Calculated properties

Crystal & Space group & Case & Theory & Result \\
\hline
GaBP2 & R3m & +1.5% uniaxial strain along [11-20] & PET-MAD-S 1.6 (machine-learned potential) & energy relative to the unstrained cell 1.905 meV/atom; uniaxial stress, positive in tension 2.647 GPa \\
GeSiC$_{2}$ & P$\bar{6}$m2 & -3% uniaxial strain along [1-100], other dimensions held & PBE+D3(BJ) & energy relative to the unstrained cell 20.40 meV/atom; uniaxial stress, positive in tension -15.18 GPa \\
SiGe & P$\bar{3}$m1 & +3% biaxial strain in the (0001) plane, other dimensions held & SCAN & energy relative to the unstrained cell 25.50 meV/atom; mean in-plane stress, positive in tension 5.864 GPa \\
wurtzite boron monophosphide & - & +3% uniaxial strain along [0001] & PET-OMat-S (machine-learned potential) & energy relative to the unstrained cell 13.31 meV/atom; uniaxial stress, positive in tension 11.69 GPa \\